Computed values

r2SCAN gives intermetallic Sr2LaPt in P4/nmm, No. 129 an average Bader charge of Sr of 0.21 e, an average Bader charge of La of 1.43 e and an average Bader charge of Pt of -1.85 e.
r2SCAN predicts that Cs3KMg2F9 (cesium potassium magnesium fluoride) in P-3m1, No. 164 has an average Bader charge of Cs of 0.93 e, an average Bader charge of K of 0.88 e, an average Bader charge of Mg of 1.79 e and an average Bader charge of F of -0.81 e.
r2SCAN predicts that intermetallic SrCa12Zn6 in Im-3, No. 204 has an average Bader charge of Sr of -2.90 e, an average Bader charge of Ca of 1.13 e and an average Bader charge of Zn of -1.78 e.
r2SCAN+U predicts that Sr(VO)2(PO4)2 in Fdd2, No. 43 has an average Bader charge of Sr of 1.70 e, an average Bader charge of V of 2.22 e, an average Bader charge of P of 3.88 e and an average Bader charge of O of -1.39 e.
r2SCAN predicts that intermetallic Zr6CoAl2 in P-62m, No. 189 has an average Bader charge of Zr of 0.85 e, an average Bader charge of Co of -2.12 e and an average Bader charge of Al of -1.49 e.
r2SCAN predicts that La8Ag2Al in C2/m has an average Bader charge of La of 0.56 e, an average Bader charge of Ag of -1.37 e and an average Bader charge of Al of -1.71 e.
r2SCAN+rVV10 predicts that CsK2Cu3As2 in R-3m has an average Bader charge of Cs of 0.70 e, an average Bader charge of K of 0.75 e, an average Bader charge of Cu of -0.04 e and an average Bader charge of As of -1.04 e.
r2SCAN predicts that intermetallic Nb2Pd8Ga in Immm, No. 71 has an average Bader charge of Nb of 1.51 e, an average Bader charge of Pd of -0.46 e and an average Bader charge of Ga of 0.64 e.